Simulation summary

We ran r2SCAN on ZnZr$_2$ (I4/mmm) and found that its phonon cutoff frequency is 208 cm⁻¹, its mean phonon frequency is 136 cm⁻¹, its Θ$_D$ from the first moment of the phonon DOS is 261 K, its largest phonon band gap is 0 cm⁻¹, its energy of zero-point lattice vibrations is 25.3 meV per atom and its heat capacity per unit mass at constant volume and 298 K is 0.290 J/(g K).
When Ca$_2$GaO$_6$Pt (P2$_1$/c) is calculated with r2SCAN (remark: may be too low, without LO-TO splitting), the phonon cutoff frequency is 716 cm⁻¹.
When BaMn$_3$O$_{14}$P$_4$ (P2$_1$/c) is calculated with r2SCAN+U, the phonon cutoff frequency is 1221 cm⁻¹, the highest LO phonon frequency at Γ is 1221 cm⁻¹, the mean phonon frequency is 470 cm⁻¹, the Θ$_D$ from the first moment of the phonon DOS is 901 K, the largest phonon band gap is 173 cm⁻¹ and the energy of zero-point lattice vibrations is 87.3 meV per atom.
When BiHf$_2$InNi$_2$ (I-42d) is calculated with r2SCAN, the phonon cutoff frequency is 240 cm⁻¹, the highest LO phonon frequency at Γ is 240 cm⁻¹, the mean phonon frequency is 151 cm⁻¹, the Θ$_D$ from the first moment of the phonon DOS is 289 K, the largest phonon band gap is 25 cm⁻¹ and the energy of zero-point lattice vibrations is 28.0 meV per atom.
We ran r2SCAN on β-Al$_2$Ca$_3$N$_4$ and found that its phonon cutoff frequency is 792 cm⁻¹, its highest LO phonon frequency at Γ is 792 cm⁻¹, its mean phonon frequency is 380 cm⁻¹, its Θ$_D$ from the first moment of the phonon DOS is 728 K, its largest phonon band gap is 0 cm⁻¹ and its energy of zero-point lattice vibrations is 70.6 meV per atom.
We ran r2SCAN on SV$_3$ (I-42m) and found that its phonon cutoff frequency is 460 cm⁻¹, its mean phonon frequency is 260 cm⁻¹, its Θ$_D$ from the first moment of the phonon DOS is 499 K, its largest phonon band gap is 38 cm⁻¹, its energy of zero-point lattice vibrations is 48.4 meV per atom and its heat capacity per unit mass at constant volume and 298 K is 0.469 J/(g K).
We ran r2SCAN on Ga$_4$In$_2$O$_9$ (P-3c1) and found that its phonon cutoff frequency is 681 cm⁻¹, its mean phonon frequency is 362 cm⁻¹, its Θ$_D$ from the first moment of the phonon DOS is 694 K, its largest phonon band gap is 0 cm⁻¹, its energy of zero-point lattice vibrations is 67.3 meV per atom and its heat capacity per unit mass at constant volume and 298 K is 0.437 J/(g K).
When Ho(CH$_3$ON)$_2$(HCO$_2$)$_3$ (C2) is calculated with r2SCAN, the phonon cutoff frequency is 3560 cm⁻¹, the highest LO phonon frequency at Γ is 3560 cm⁻¹, the mean phonon frequency is 991 cm⁻¹, the Θ$_D$ from the first moment of the phonon DOS is 1901 K, the largest phonon band gap is 1216 cm⁻¹ and the energy of zero-point lattice vibrations is 184.3 meV per atom.
We ran r2SCAN on BiCuOSe$_2$Sr (P2$_1$/m) and found that its phonon cutoff frequency is 580 cm⁻¹, its highest LO phonon frequency at Γ is 576 cm⁻¹, its mean phonon frequency is 154 cm⁻¹, its Θ$_D$ from the first moment of the phonon DOS is 296 K, its largest phonon band gap is 178 cm⁻¹ and its energy of zero-point lattice vibrations is 28.7 meV per atom.
We ran r2SCAN+rVV10 on In$_4$MgMnSe$_8$ (R3m) (remark: may be too low, without LO-TO splitting) and found that its phonon cutoff frequency is 298 cm⁻¹.
We ran r2SCAN on K2CuF4 (Cmce) and found that its phonon cutoff frequency is 522 cm⁻¹, its highest LO phonon frequency at Γ is 522 cm⁻¹, its mean phonon frequency is 207 cm⁻¹, its Θ$_D$ from the first moment of the phonon DOS is 396 K, its largest phonon band gap is 56 cm⁻¹ and its energy of zero-point lattice vibrations is 38.4 meV per atom. In the lab, K2CuF4 (tetragonal) shows a Debye temperature of 328.3 K (298 K, from elastic constants, from room-temperature elastic constants, Hill average, Brillouin scattering).
When Pt$_5$SiTl (P4/mmm) is calculated with r2SCAN, the phonon cutoff frequency is 368 cm⁻¹, the mean phonon frequency is 135 cm⁻¹, the Θ$_D$ from the first moment of the phonon DOS is 259 K, the largest phonon band gap is 142 cm⁻¹, the energy of zero-point lattice vibrations is 25.1 meV per atom and the heat capacity per unit mass at constant volume and 298 K is 0.138 J/(g K).